{"formula": "SnMgAg2S4", "sg": "P-42m, tetragonal", "xc": "r2SCAN", "elastic constant (C11) [GPa]": 67.8, "elastic constant (C12) [GPa]": 52.4, "elastic constant (C13) [GPa]": 50.4, "elastic constant (C33) [GPa]": 72.8, "elastic constant (C44) [GPa]": 20.6, "elastic constant (C66) [GPa]": 24.4}
{"formula": "AgOF", "sg": "P-1, triclinic", "xc": "r2SCAN", "elastic constant (C45) [GPa]": 0.5, "elastic constant (C46) [GPa]": -2.2, "elastic constant (C56) [GPa]": -0.1}
{"formula": "Ti5NaSe8", "sg": "C2/m, monoclinic", "xc": "r2SCAN", "elastic constant (C11) [GPa]": 82.6, "elastic constant (C12) [GPa]": 21.4, "elastic constant (C13) [GPa]": 41.0, "elastic constant (C22) [GPa]": 119, "elastic constant (C23) [GPa]": 24.7, "elastic constant (C33) [GPa]": 82.0}
{"formula": "SrMg4Ge2", "sg": "P42/mnm", "xc": "r2SCAN", "elastic constant (C11) [GPa]": 91.8, "elastic constant (C12) [GPa]": 26.6, "elastic constant (C13) [GPa]": 22.9, "elastic constant (C33) [GPa]": 111, "elastic constant (C44) [GPa]": 35.1, "elastic constant (C66) [GPa]": 26.6}